{"formula": "α-cristobalite SiO2(101) with 4.9 single silanols per nm²", "case": "C atom (in C2H7HfO2S; bonded to 3 H and O; one of 2 alike) of the adsorbed product of the step O-Hf(OMe)3* + H2S → O-Hf(OMe)2(SH)* + MeOH (earlier: Hf(OMe)4 monomer binds at O-H and loses OMe as MeOH), coverage 0.61 per nm²", "xc": "r2SCAN+rVV10", "remark": "the product may have lower forms", "r(C-H) [Å]": 1.09, "r(C-O) [Å]": 1.42, "vertical distance above the highest heavy atom of the adsorbate-free surface [Å]": 1.3}